First-principles data

formula & space group & theory & result \\
\hline
Fe6PdPt & #65 & DFT (r2SCAN) & elastic constant (C44) 65.0 GPa; elastic constant (C55) 96.1 GPa; elastic constant (C66) 94.3 GPa \\
CsPaTeO6 & #74 & DFT (r2SCAN) & elastic constant (C11) 200 GPa; elastic constant (C12) 44.4 GPa; elastic constant (C13) 73.4 GPa; elastic constant (C22) 163 GPa; elastic constant (C23) 57.9 GPa; elastic constant (C33) 154 GPa \\